First-principles data

| Compound | Symmetry | Case | Theory | Remark | Result |
|---|---|---|---|---|---|
| product complex of the gas-phase protolysis Ir(EtCp)(cod) + HI → Ir(cod)I + EtCpH | - | singlet; EtCpH: 1-ethylcyclopentadiene, cod: 1,5-cyclooctadiene | ωB97X-D3(BJ) | - | Ir-C bond length (bond that breaks during the reaction) 2.14 angstrom; Mayer bond order of the reaction's scissile Ir–C bond 2.17; H-I bond length (bond that breaks during the reaction) 2.79 angstrom; Mayer bond order of the reaction's scissile H–I bond 0.00; Ir-I internuclear distance for the bond formed in going from reactants to products 2.70 angstrom; iridium-iodine bond order from Mayer analysis for the bond that the reaction forms 0.75 |
| tantalum nitride | #189 | H interstitial (Hᵢ), p(H₂) = 1 bar, compound formation neglected | RPBE on rescaled r2SCAN geometries | not checked against measurements | log10 of the hydrogen solubility (atoms per host atom) at 100 °C -18.6; log10 of the hydrogen solubility (atoms per host atom) at 400 °C -12.0; log10 of the hydrogen solubility (atoms per host atom) at 800 °C -9.0 |
| a shorted capacitor of polar (Pca21) Hf0.5Zr0.5O2 (001) between Ti-ended TiN(111) electrodes | - | 8 cation planes thick, ordered alloy, rock-salt TiN strained to fit the film, abrupt single-domain model, polarization counted from cubic fluorite, with 1/2 N added for each outermost cation at its top interface, polarized toward the top interface | LDA on r2SCAN+rVV10 geometries | not checked against measurements; a band edge is near the Fermi level in r2SCAN+rVV10, so carriers may spill into the film; the reference film became distorted at an interface | Φ_n(top interface) − Φ_n(stoichiometric top interface) -0.14 eV |
| a free-standing (001) film of 2 cation layers cut from monoclinic (P21/c) Hf0.5Zr0.5O2 | - | Hf and Zr in alternate planes, with 2 H2O taken up on each face per 27 Å² cell | r2SCAN on r2SCAN+rVV10 geometries | not checked against measurements; sensitive to the arrangement of H | absolute electrostatic potential energy difference between the vacuum regions on either side of the slab 0.24 eV |
| Mo(111) with adsorbed BHCl₂ | - | - | r2SCAN+rVV10//rev-vdW-DF2 | the same calculation in rev-vdW-DF2 missed its lab check | ΔE_ads (negative for stable adsorption) -2.79 eV; formation energy relative to HCl(g), BH₃(g) and H₂(g) -4.56 eV |
| Si(001)-(2×1):H surface, apart from the reacting sites | - | reaction SiH3Cl(g) → SiH2Cl* + H* (dissociative adsorption; SiH2Cl goes to the Ge atom and H to the Si atom) at the two atoms of one dimer (bare Si and bare Ge), 2.36 nm² simulation cell | ωB97M-V//r2SCAN+rVV10 | r2SCAN+rVV10 missed its lab check on barriers | barrier height referenced to the adsorbed state 0.28 eV; apparent activation energy (TS relative to the separated reactants) -0.21 eV; E_a,rev 2.09 eV |
| an adatom of Cl on free-standing monolayer SnS (puckered) | - | - | r2SCAN+rVV10 | not checked against measurements | defect formation energy in the neutral charge state, with the chemical potential set by Cl₂ gas -0.97 eV |
| a-Al₂O₃/SnO(001) heterostructure | - | model's 7 O atoms bonded to four Al in the amorphous Al2O3 in a stack | PBEsol on HSE06+D3(BJ) geometries | atoms' shifts narrowly missed their lab check; one small model of the interface; includes this model's interface dipole | mean initial-state O 1s binding energy shift relative to the average in the SnO interior -0.05 eV; lowest initial-state contribution to the oxygen 1s chemical shift from the mean peak position inside the SnO -0.74 eV; max. initial-state O 1s CLS (vs. SnO-interior average) 0.43 eV |